Computed values

formula  symmetry  case  method  remark  ⁶⁷Zn HFC tensor eigenvalue of least magnitude [MHz]  ⁶⁷Zn principal hyperfine coupling constant (intermediate in magnitude) [MHz]  ⁶⁷Zn A-tensor principal value (largest by magnitude) [MHz]
indium gallium zinc oxide (InGaZnO4)  P2/m  Si dopant on a Ga site neighboring the F interstitial, Ga and Zn ordered in rows, charge +1, spin 1/2, about C1 symmetry, nucleus: Zn with 5 O at 1.95 to 2.17 Å, 2.0 Å from the atom with the most spin  HSE06 hybrid DFT  a lower, rearranged state exists; the isotropic part lacks core polarization  -22.0  -23.9  -25.4
zinc monoxide (ZnO)  -  Ga dopant on a Zn site neighboring a vacancy on the Zn sublattice, charge +1, spin 1, about Cs symmetry, nucleus: Zn with 4 O at 1.94 to 2.00 Å, 2.0 Å from the atom with the most spin, mean of 2 alike, the lower in isotropic coupling's size of 2 such  HSE06 hybrid DFT  the isotropic part lacks core polarization  -8.02  -8.74  -11.0